- Mg4SnSb (P4/mmm), (101) surface, 11.8 Å film: hybrid DFT (HSE06) (remark: doubtful: it includes the strain energy of another functional's geometry) surface energy 0.5 J m-2
- rock-salt YSb (Fm-3m), (001) surface, 15.3 Å film: DFT (r2SCAN) surface energy 0.6 J m-2
- Ag2Au7 (#162), (0001) surface, 14.2-Å-thick slab: DFT (PBEsol) surface energy 0.9 J m-2
- ordered Rb0.2K0.8F (#12), (100) surface, 11.0-Å-thick slab: hybrid DFT (HSE06) surface energy 0.5 J m-2
- TaCs2Br6 (#164), (0001) surface, 18.8-Å-thick slab: WC surface energy 0.1 J m-2
- Sr4O3F2 (C2/m), (010) surface, 5.4 Å film: SevenNet-l3i5+D3(BJ) (machine-learned potential) surface energy 1.2 J m-2
- GeO2 (#62), (001) surface, 12.2-Å-thick slab: optB86b-vdW (remark: doubtful: it includes the strain energy of another functional's geometry) surface energy 1.5 J m-2
- PdTi5Sb2 (#140), (100) surface, 10.4-Å-thick slab: DFT (r2SCAN) surface energy 1.5 J m-2
- Ga6YCa2 (#191), (10-10) surface, 19.0-Å-thick slab: DFT (PBEsol) surface energy 1.1 J m-2
- Hf5In3 (P4/mmm), (110) surface, 10.9 Å film: MACE-MPA-0 (machine-learned potential) surface energy 1.4 J m-2
- MgTiIrPt (I-4m2), (100) surface, 8.3 Å film: DFT (PBEsol) surface energy 2.1 J m-2
- Al2CuAg2 (#166), (10-11) surface, 4.9-Å-thick slab: EAM (force field) surface energy 1.2 J m-2